crystal & symmetry & theory & volume [Å³/atom] \\
\hline
triclinic Ag24O32RhSb7 & P1 & DFT (r2SCAN) & 13.8 \\